With HSE06, we obtain for N_O with added F near the a-SiO₂/a-InGaZnO₄ interface (3.0 Å deep in a-InGaZnO₄, measured from interface 1) (remark: one site in one model; one charge is only metastable; includes a wider rearrangement of the stack; an unsure charge correction; its depth differs with its charge; this method missed its lab check) an ε(+5/+4) − E_VBM, a-InGaZnO₄ of -1.19 eV and an ε(+4/+3) − E_VBM, a-InGaZnO₄ of 3.82 eV.
With HISS, we obtain for O_i near the a-HfO₂/a-InGaZnO₄ interface (interface #1, 1.6 Å into a-InGaZnO₄, bonds: In ×1, O ×1, Zn ×1 for charge 0 and Hf ×1, In ×1, Zn ×1 for charge -2) (remark: one site in one model; includes a wider rearrangement of the stack; not converged with the cell's size; the same calculation in HSE06 missed its lab check) an ε(0/-2) − E_VBM, a-InGaZnO₄ of 2.26 eV.
Calculations on N_O near the a-Al₂O₃/a-InGaZnO₄ interface (0.2 Å deep in a-InGaZnO₄, measured from interface 1) with HSE06 (remark: one site in one model; the glass itself may hold the carrier; includes a wider rearrangement of the stack; its depth differs with its charge; this method missed its lab check) yield an ε(+5/+4) − E_VBM, a-InGaZnO₄ of 1.93 eV, an ε(+5/0) − E_VBM, a-InGaZnO₄ of 2.27 eV and an ε(+4/-1) − E_VBM, a-InGaZnO₄ of 2.33 eV.